Within rev-vdW-DF2, Ru(Me-amd)2(CO)2 adsorbed on Ru(10-15) precovered with 5.9 CH3 per nm² (1.69 nm² cell, Me-amd: N,N'-dimethylacetamidinate) (remark: this method missed its lab check on clean surfaces; the layer rearranges into a higher form than its reference, and a lower one may exist; an adsorbed state may be short-lived; the search may have missed a lower arrangement of the layer) is found to have a change in adsorption energy relative to the clean surface (positive = weaker binding) of 3.65 eV.
Within r2SCAN+rVV10//rev-vdW-DF2, H$_{2}$O$_{2}$ on iridium(111) with a Me-amd precoverage of 2.5 per nm² (1.61 nm² cell, Me-amd: N,N'-dimethylacetamidinate) (remark: the same calculation in rev-vdW-DF2 missed its lab check on clean surfaces; the clean surface's cell may differ in width; it binds differently on the clean surface) is found to have a change in adsorption energy relative to the clean surface (positive = weaker binding) of -0.10 eV.
Rh(Me-amd)(CO)2 adsorbed on Rh(111) precovered with 11.4 Al per nm² (1.57 nm² cell, Me-amd: N,N'-dimethylacetamidinate) was studied in rev-vdW-DF2 (remark: this method missed its lab check on clean surfaces; the surface itself rearranges; the layer rearranges into a higher form than its reference, and a lower one may exist; an adsorbed state may be short-lived; it may split as it lands; a ligand is bound by another atom than usual; the layer has a lower arrangement that the search missed; the search may have missed a lower arrangement of the layer; it binds differently on the clean surface), where its change in adsorption energy relative to the clean surface (positive = weaker binding) equals -0.11 eV.
Within r2SCAN+rVV10//rev-vdW-DF2, MoH2Cp2 adsorbed on Mo(110) precovered with 4.6 NH per nm² (lateral cell area: 1.75 nm²) (remark: the same calculation in rev-vdW-DF2 missed its lab check on clean surfaces; an adsorbate's ring lies on the surface, and has nearly left its metal; an adsorbed state may be short-lived; it may split as it lands) is found to have a change in adsorption energy relative to the clean surface (positive = weaker binding) of 0.72 eV.